Crystal & Case & Method & Remark & Stretched Nb-Br bond length in the TS geometry (bond breaking) [angstrom] & q$_{ads}$(TS), net Bader charge [e] & E$_{ZPE}$(TS) − E$_{ZPE}$(IS) [eV] \\
\hline
NbBr$_5$(a) → NbBr$_4$(a) + Br(a) on Si-terminated NbSi$_2$(10$\bar{1}$2) predosed to a coverage of 5.2 I atoms/nm² & slab area 1.53 × 10⁻¹⁴ cm² per cell & rev-vdW-DF2 & the saddle has no imaginary mode on a rigid slab; the surface itself rearranges; the layer rearranges into a higher form than its reference, and a lower one may exist & 3.90 & -1.33 & 0.01 \\